Computed values

With DFT (PBEsol), we obtain for FrNa<sub>2</sub>TaO<sub>4</sub> (I-42m, no. 121) a theoretical band gap of 3.4 eV. With WC, we obtain for BaAg<sub>2</sub>Se<sub>2</sub> (I4/mmm, no. 139) a volume of 24 Å³ per atom. With PET-OMat-S (machine-learned potential), we obtain for TiIr<sub>7</sub> (Fm-3m, no. 225) ((001)-plane biaxial strain: +1%) (remark: without LO-TO splitting) a top optical phonon of 198 cm⁻¹. Calculations on Ca<sub>2</sub>La<sub>2</sub>Ag<sub>2</sub>SeS<sub>5</sub> (Cm, no. 8) with DFT (PBEsol) yield an elastic Debye temperature of 262.3 K. Calculations on rhombohedral BaBiO<sub>3</sub> ([0001] axis strained by +1.6%, remaining dimensions unchanged) with HSE06 hybrid DFT yield a theoretical band gap of 1.0 eV. Calculations on BaSrLaTaO<sub>6</sub> (R3, no. 146) with r2SCAN meta-GGA (remark: doubtful) yield a hole mass (harmonic mean over directions) of 2.106 m_e. Calculations on rhombohedral silver gold telluride Ag3AuTe2 (R32) with vdW-DF3-opt2 (remark: doubtful) yield a mean electron mass of 0.28 electron masses. With EV93, we obtain for Pt<sub>7</sub>Ni<sub>2</sub> (P-31m, no. 162) ((11-20)-plane biaxial strain: +1.6%) a net moment of 0.4 μB per atom.